Simulation summary

Ru<sub>3</sub>Y<sub>5</sub> (I4/mcm)
functional: r2SCAN
calculated energy band gap: 0.0 eV

BiRu<sub>3</sub>Sb<sub>5</sub> (Pmn2<sub>1</sub>)
functional: r2SCAN+rVV10
compression modulus: 127 GPa

AlO<sub>4</sub>Sb (Pnc2)
functional: r2SCAN+rVV10
net spin moment: 0.0 μB/atom

ordered Ba<sub>0.5</sub>Ca<sub>0.5</sub>Mg<sub>2</sub>N<sub>2</sub> (P-3m1)
functional: r2SCAN
r2SCAN electronic dielectric constant: 5.80